GeSi₂ (Imm2, No. 44), (001) in-plane biaxial strain of -0.8% | Tersoff (force field) | energy relative to the unstrained cell 1.249 meV/atom | mean in-plane stress, positive in tension -1.209 GPa
B20 CoSi, +2% strain applied along the [001] axis | MACE-MPA-0 (machine-learned potential) | energy relative to the unstrained cell 4.034 meV/atom | uniaxial stress, positive in tension 5.855 GPa
La₂O₃ (P6/mmm, No. 191), (0001) in-plane biaxial strain of -1% | r2SCAN meta-GGA | energy relative to the unstrained cell 2.822 meV/atom | mean in-plane stress, positive in tension -1.767 GPa
Na₃Ag₃O₂I₂ (P4̄m2, No. 115), (001) in-plane biaxial strain of +2% | MACE-MPA-0 (machine-learned potential) | energy relative to the unstrained cell 3.091 meV/atom | mean in-plane stress, positive in tension 1.182 GPa
MnFeNi₆ (P4/mmm, No. 123), +1.5% equibiaxial strain in (100), other strain components zero | MEAM (force field) | energy relative to the unstrained cell 6.071 meV/atom | mean in-plane stress, positive in tension 5.543 GPa
Si₂CGe (Pmn2₁, No. 31), (001) in-plane biaxial strain of +0.75% | PET-MAD-S 1.6 (machine-learned potential) | energy relative to the unstrained cell 1.578 meV/atom | mean in-plane stress, positive in tension 2.242 GPa
Bi2FeAlO6 (R3), +2% uniaxial strain along [0001] | MACE-MPA-0 (machine-learned potential) | energy relative to the unstrained cell 2.378 meV/atom | uniaxial stress, positive in tension 3.021 GPa
Mg₃Zn₂O₅ (R3̄m, No. 166), +3% strain applied along the [0001] axis | DFT (PBEsol) | energy relative to the unstrained cell 7.530 meV/atom | uniaxial stress, positive in tension 8.559 GPa
HgZnSTe (P3m1, No. 156), (0001) in-plane biaxial strain of -0.75% | DFT (PBEsol) | energy relative to the unstrained cell 1.130 meV/atom | mean in-plane stress, positive in tension -0.758 GPa
2H-GaP, +1.2% strain applied along the [112̄0] axis | PET-OMAD-S (machine-learned potential) | energy relative to the unstrained cell 1.009 meV/atom | uniaxial stress, positive in tension 1.350 GPa
rutile GeO₂, (100) in-plane biaxial strain of +2% | rigid-ion Morse (force field) | energy relative to the unstrained cell 12.00 meV/atom | mean in-plane stress, positive in tension 9.987 GPa
wurtzite CdSe, +3% strain applied along the [0001] axis | PBEsol+D3(BJ) | energy relative to the unstrained cell 4.588 meV/atom | uniaxial stress, positive in tension 1.867 GPa
Si₂GeSn (Cm, No. 8), -1.2% strain applied along the [100] axis | GFN1-xTB (tight binding) | energy relative to the unstrained cell 0.968 meV/atom | uniaxial stress, positive in tension -1.016 GPa
NbWMoSi₆ (Fmm2, No. 42), (001) in-plane biaxial strain of -1.2% | PET-MAD-S 1.6 (machine-learned potential) | energy relative to the unstrained cell 6.069 meV/atom | mean in-plane stress, positive in tension -6.141 GPa
ZrTi₃O₈ (Cmmm, No. 65), (010) in-plane biaxial strain of -0.8% | PET-OMat-S (machine-learned potential) | energy relative to the unstrained cell 2.580 meV/atom | mean in-plane stress, positive in tension -4.706 GPa
PtPd₃CuAl₃ (P4mm, No. 99), (100) in-plane biaxial strain of -2.4% | r2SCAN meta-GGA (remark: doubtful) | energy relative to the unstrained cell 2.018 meV/atom
SnSi₅ (P3m1, No. 156), +1% equibiaxial strain in (0001), other strain components zero | DFT-LDA | energy relative to the unstrained cell 2.495 meV/atom | mean in-plane stress, positive in tension 1.917 GPa
WMo₂Si₆ (C222, No. 21), -0.8% strain applied along the [001] axis | PET-OMAD-S+D3(BJ) (machine-learned potential) | energy relative to the unstrained cell 0.851 meV/atom | uniaxial stress, positive in tension -2.709 GPa
RuCoNi₂Al₄ (R3̄m, No. 166), (0001) in-plane biaxial strain of +1.6% | PET-OMat-S (machine-learned potential) | energy relative to the unstrained cell 6.901 meV/atom | mean in-plane stress, positive in tension 5.459 GPa
HfWO₅ (Pm, No. 6), (100) in-plane biaxial strain of +2% | PET-OMat-S (machine-learned potential) | energy relative to the unstrained cell 8.100 meV/atom | mean in-plane stress, positive in tension 4.254 GPa
BN (P6̄m2, No. 187), (0001) in-plane biaxial strain of +1.6% | rev-vdW-DF2 | energy relative to the unstrained cell 14.50 meV/atom | mean in-plane stress, positive in tension 16.13 GPa
Ga₂Al₂P₃As (Amm2, No. 38), uniaxial ε_[010] = +2.4%, ε_⊥ = 0 | DFT-LDA | energy relative to the unstrained cell 5.765 meV/atom | uniaxial stress, positive in tension 3.681 GPa
monoclinic NaOH (P21/m), +1.5% uniaxial strain along [010] | DFT (PBEsol) | energy relative to the unstrained cell 0.552 meV/atom | uniaxial stress, positive in tension 1.178 GPa
SnSi₂ (I4̄m2, No. 119), +1.6% equibiaxial strain in (110), other strain components zero | DFT-LDA | energy relative to the unstrained cell 6.215 meV/atom | mean in-plane stress, positive in tension 2.534 GPa
K₂CuSb (Cmcm, No. 63), (001) in-plane biaxial strain of -1% | PET-OMAD-S (machine-learned potential) | energy relative to the unstrained cell 0.699 meV/atom | mean in-plane stress, positive in tension -0.354 GPa
Al4P2BiSb (Pmm2), +2.4% uniaxial strain along [010], other dimensions held | DFT (PBEsol) | energy relative to the unstrained cell 5.067 meV/atom | uniaxial stress, positive in tension 2.672 GPa
Ga₄N₃P (P3m1, No. 156), (101̄0) in-plane biaxial strain of -3% | GFN1-xTB (tight binding) | energy relative to the unstrained cell 14.56 meV/atom | mean in-plane stress, positive in tension -5.127 GPa
hawleyite (CdS), +4.5% shear, axes [001] and [110] | Stillinger-Weber (force field) | energy relative to the unstrained cell 7.305 meV/atom | shear stress 2.092 GPa
Ba₃RhNbO₇ (I4mm, No. 107), (100) in-plane biaxial strain of -1.2% | MACE-MPA-0 (machine-learned potential) | energy relative to the unstrained cell 3.072 meV/atom | mean in-plane stress, positive in tension -2.694 GPa
KTiS2 (R-3m), +3% biaxial strain in the (11-20) plane, other dimensions held | MACE-MPA-0 (machine-learned potential) | energy relative to the unstrained cell 13.95 meV/atom | mean in-plane stress, positive in tension 3.274 GPa
As₄S₃Se₃, isolated sheet, in-plane strain: -1%, biaxial | DFT (PBE) | energy relative to the unstrained cell 1.512 meV/atom | mean in-plane stress, positive in tension -0.507 N/m
Hg₂STe (P4̄m2, No. 115), +1% equibiaxial strain in (001), other strain components zero | Stillinger-Weber (force field) | energy relative to the unstrained cell 1.912 meV/atom | mean in-plane stress, positive in tension 1.043 GPa